crystal & symmetry & case & method & vacuum work function [eV] \\
\hline
lanthanum copper antimonide LaCu2Sb2 & P4/nmm & (112) face & r2SCAN+rVV10 & 3.92 \\
AgAsSe & Pnma & (010) face & r2SCAN & 5.20 \\
Sr2CuMnO3S & P4/nmm & (203) surface & r2SCAN & 3.58 \\
Sc2Pt4Al3 & Cmce & (130) surface & r2SCAN & 4.21 \\
intermetallic Hf2Ag & I4/mmm & (107) face & r2SCAN & 3.87 \\
ThUC2 & R-3m & (10-14) surface & r2SCAN & 2.13 \\
intermetallic Hf3MoZn2 & P-3m1 & (10-10) face & r2SCAN & 3.75 \\
IrO2 (iridium oxide) & P4_2/mnm & (210) face & r2SCAN & 5.73 \\